substrate-free ZrO$_{2}$ film 6 cation layers thick, cut parallel to the (010) plane of the non-polar Pbcn crystal, Miller indices referred to a 5.0 × 5.6 × 5.2 Å cell, 1 H$_{2}$O adsorbed per 26 Å² surface cell on each side / r2SCAN+rVV10 (remark: not checked against measurements; the Pbcn crystal isn't quite a minimum; it may have no barrier to the lower form; only metastable) / expansion (+) or contraction (−) of the 1–2 cation layer spacing relative to bulk (numbering starts at the outermost layer, both faces averaged) 1.2 % / expansion (+) or contraction (−) of the 2–3 cation layer spacing relative to bulk (numbering starts at the outermost layer, both faces averaged) 1.3 % / expansion (+) or contraction (−) of the 3–4 cation layer spacing relative to bulk (numbering starts at the outermost layer, both faces averaged) 1.1 %
Pca2_1 Hf$_{0.5}$Zr$_{0.5}$O$_{2}$ (011) slab in vacuum (8 cation layers), polar axis c, Hf and Zr in alternate planes, with 1 × (O added as a peroxide) on each face per 37 Å² cell, faces named by its polarization as cut / r2SCAN+rVV10 (remark: not checked against measurements; the film left that phase as it relaxed, and what it became depends on the search) / relaxation of the metal-layer spacing d_1,2 compared with the bulk crystal (first layer on the positive side of the polarization) -35.3 % / relaxation of the metal-layer spacing d_2,3 compared with the bulk crystal (first layer on the positive side of the polarization) 39.4 % / relaxation of the metal-layer spacing d_3,4 compared with the bulk crystal (first layer on the positive side of the polarization) -28.4 % / relaxation of the metal-layer spacing d_4,5 compared with the bulk crystal (first layer on the positive side of the polarization) 34.2 % / relaxation of the metal-layer spacing d_5,6 compared with the bulk crystal (first layer on the positive side of the polarization) -28.3 % / relaxation of the metal-layer spacing d_6,7 compared with the bulk crystal (first layer on the positive side of the polarization) 39.4 %